Computed values

## TiFe in Pm-3m, dilute Cu solute
DFT-r2SCAN results
ΔH_sol(Cu on Fe site): 0.33 eV
ΔH_sol(Cu on Fe site) at saturation: 0.62 eV
misfit volume of substitutional copper on the iron sublattice: 2.9 Å³
Cu–vacancy binding energy for Cu on the Fe site: 0.02 eV

## Ti6AlSi in P-6m2
DFT-r2SCAN results
mass per unit volume: 4.44 g cm⁻³
formation energy with respect to competing phases: 34 meV/atom
E_coh: 4.93 eV atom⁻¹
DOS at E_F: 0.61 per eV per atom

## MgHf3N4 in Cmmm
DFT-r2SCAN results
mass per unit volume: 11.29 g cm⁻³
formation energy with respect to competing phases: 32 meV/atom
E_coh: 6.79 eV atom⁻¹
DOS at E_F: 0.20 per eV per atom

## (023) Y4SiC2 surface in Cmcm
r²SCAN+rVV10 results
work function: 3.33 eV

## (10-10) MgZn4Te5 surface in P3m1
r²SCAN+rVV10 results
electron affinity χ from a semilocal functional: 3.66 eV
semilocal ionisation potential IP = E_vac − E_V: 5.47 eV

## Sc11Ir4 in Fm-3m
DFT-r2SCAN results
ΔH_f: -0.75 eV atom⁻¹

## RhCuAl2 in Fm-3m
DFT-r2SCAN results
ΔH_f: -0.67 eV atom⁻¹

## Co3Ru4 in R-3m
DFT-r2SCAN results
mean atomic volume: 13.3 Å^3/atom

## Tm2Te5 in Cmcm
r²SCAN+rVV10 results
mass per unit volume: 8.06 g cm⁻³
formation energy with respect to competing phases: 28 meV/atom
DOS at E_F: 0.16 per eV per atom

## (103) Ti5Hg3 surface in P4/mmm
DFT-r2SCAN results
surface energy per unit area: 1.55 J/m^2

## MgPd7As2 in I4/mmm
DFT-r2SCAN results
net magnetization: 0.00 μB/atom

## (1-10) Sr8Zr7VO24 surface in P-1
DFT-r2SCAN results
surface energy per unit area: 1.32 J/m^2

## BaZr63 in Im-3m, no spin
DFT-r2SCAN results
mass per unit volume: 6.52 g cm⁻³
E_coh: 5.48 eV atom⁻¹
DOS at E_F: 1.72 per eV per atom

## YGaN2 in Pmc21
HSE06 with spin-orbit coupling where it matters, at 300 K results
m*_DOS,e (HSE06): 0.28 mₑ

## GeTe (germanium(II) telluride) in Pnma
r²SCAN+D4 results
net magnetization: 0.00 μB/atom

## TiSn2O6 in P-421m, neutral O vacancy
DFT-r2SCAN results
total magnetic moment change ΔM upon vacancy formation: 0.00 μB